DFT results

Task: estimate the rVV10 result for VNi2Te3 in P21/m.
Answer: incompressibility 39 GPa

Q: What does DFT-PBEsol give for rhombohedral In₃Ga₂P₂Sb₃ in No. 160?
A: The incompressibility is 52 GPa.

Q: What does EAM (force field) give for orthorhombic PtAuAg₂ in No. 25?
A: The incompressibility is 132 GPa.

Task: estimate the SevenNet-0 (machine-learned potential) result for orthorhombic Zr₃NbTi₂Ge₄ in No. 38.
Answer: incompressibility 132 GPa

Q: What does EAM (force field) give for monoclinic CoPt₃Ni₂ in No. 12?
A: The incompressibility is 219 GPa.

Q: What does PET-OMat-S (machine-learned potential) give for tetragonal ZrV₂Ge₂ in No. 127?
A: The incompressibility is 144 GPa.

Q: What does DFT (LDA) give for monoclinic In₂Po₅ in No. 12?
A: The incompressibility is 26 GPa.

Task: estimate the EAM (force field) result for tetragonal MgTiNi in No. 129.
Answer: incompressibility 70 GPa